At the DD-PBE0 on HSE06 geometries level, phosphorus-site oxygen complexed with hydrogen in an interstitial position in zinc blende gallium(III) phosphide (F-43m, #216) (charge +1, spin 1/2, about Cs symmetry, nucleus: P with 4 Ga at 2.33 to 2.36 Å, 2.33 Å from the atom with the most spin, mean of 2 alike) (remark: this charge is never the stable one; the isotropic part lacks core polarization) shows a ³¹P Fermi contact hyperfine constant of 39.0 MHz and an axial hyperfine parameter b of phosphorus-31 (with A∥ = a + 2b) of 15.5 MHz.